First-principles data

monoclinic BaPd(SO4)2 (C2/m) by r2SCAN meta-GGA → magnitude of CQ(S) 4.59 MHz, highest-frequency S NQR line 2.41 MHz
rhombohedral La8Bi3AsTe4 (R-3m) by r2SCAN+rVV10 → magnitude of CQ(As) 6.45 MHz, highest-frequency As NQR line 3.22 MHz
Ba3GaSb (C2/m) by r2SCAN+rVV10 → magnitude of CQ(Sb) 51.2 MHz, highest-frequency Sb NQR line 15.2 MHz
orthorhombic CaCoGa2 (Cmcm) by r2SCAN meta-GGA → magnitude of CQ(Co) 22.7 MHz, highest-frequency Co NQR line 4.62 MHz, principal EFG component Vzz at the Ga site 8.40 ×10²¹ V/m², (Vxx − Vyy)/Vzz at the Ga site 0.03, magnitude of CQ(Ga) 34.7 MHz, highest-frequency Ga NQR line 17.4 MHz
monoclinic C6H12ClNO2 (P21) by r2SCAN+rVV10 → magnitude of CQ(Cl) 4.71 MHz, highest-frequency Cl NQR line 2.51 MHz
trigonal Rb3SrZn2F9 (P-3m1) by r2SCAN meta-GGA → magnitude of CQ(Zn) 1.11 MHz, highest-frequency Zn NQR line 0.334 MHz
rhombohedral Nb2Mn3Co (R-3m) by r2SCAN meta-GGA → magnitude of CQ(Mn) 12.0 MHz, highest-frequency Mn NQR line 3.45 MHz, principal EFG component Vzz at the Co site -2.95 ×10²¹ V/m², (Vxx − Vyy)/Vzz at the Co site 0.41, magnitude of CQ(Co) 30.0 MHz, highest-frequency Co NQR line 6.32 MHz
Mg2Au5Ga (I4/mmm) by r2SCAN meta-GGA → magnitude of CQ(Ga) 11.8 MHz, highest-frequency Ga NQR line 5.88 MHz